First-principles data

formula, space group, case, theory, remark, surface energy [J m⁻²]
(100) CaLaZn surface, I4mm, 9.0 Å thick film, BEEF-vdW, doubtful: it includes the strain energy of another functional's geometry, 0.86
CdZnS2, P-4m2, "(100) surface, 13.8 Å film", PET-OMat-S (machine-learned potential), -, 0.36
(110) Y4ZnAl3 surface, P4/mmm, 7.5 Å thick film, PET-OMAD-S (machine-learned potential), -, 1.15
(100) InGaSb2 surface, Pmn21, 11.1 Å thick film, hybrid DFT (HSE06), doubtful: it includes the strain energy of another functional's geometry, 0.46
(001) TiVGe surface, I4/mmm, 20.8 Å thick film, DFT (PBEsol), -, 1.88
(10-10) Ba2Au6Ge3 surface, P-62m, 20.5 Å thick film, DFT (r2SCAN), -, 0.55
(10-10) MoNiAs surface, P-62m, 10.3 Å thick film, DFT (PBEsol), -, 2.05
Zr2TaSi2, P4/mbm, "(100) surface, 10.2 Å film", vdW-DF-C09, doubtful: it includes the strain energy of another functional's geometry, 3.04